Simulation summary

Calculations on Ga on Si's site next to interstitial Fe in diamond cubic Si in Fd-3m (charge +1, spin 2, about Cs symmetry, nucleus: Si with 3 Si at 2.35 to 2.37 Å, 1 Ga at 2.44 Å and 1 Fe at 2.81 Å, 2.81 Å from the atom with the most spin) with DD-PBE0 on HSE06 geometries yield a ∫(ρ↑ − ρ↓) dV over the atom's Voronoi cell of 0.034 electrons.
Calculations on the nitrogen–oxygen complex (N_i–O_i) in 4H-SiC in P63mc (4H polytype, charge +2, spin 1/2, about Cs symmetry, nucleus: Si with 1 N at 1.68 Å, 1 O at 1.74 Å and 2 C at 1.77 Å, 1.68 Å from the atom with the most spin) with HSE06 yield a ∫(ρ↑ − ρ↓) dV over the atom's Voronoi cell of 0.001 electrons, a PAW-sphere s spin population of the atom of -0.002 electrons, a p-orbital spin population in the atom's PAW sphere of -0.006 electrons and an integrated d spin density inside the atomic PAW sphere of 0.007 electrons.